DFT results

Crystal; Space group; Functional; Result
Ge3HfMg2O10; Cm; r2SCAN meta-GGA; "average bond length from Ge to its 6 closest atoms 1.927 Å; average bond length from Hf to its 6 closest atoms 2.066 Å"
GeMg2O6Sn; C2/m; r2SCAN meta-GGA; "average bond length from Ge to its 6 closest atoms 1.926 Å; average bond length from Sn to its 6 closest atoms 2.060 Å"
In2SiGeO7; Imma; r2SCAN meta-GGA; average bond length from Ge to its 6 closest atoms 1.889 Å
GeMg2O8Sn2; C2; r2SCAN meta-GGA; "average bond length from Ge to its 6 closest atoms 1.921 Å; average bond length from Sn to its 6 closest atoms 2.069 Å"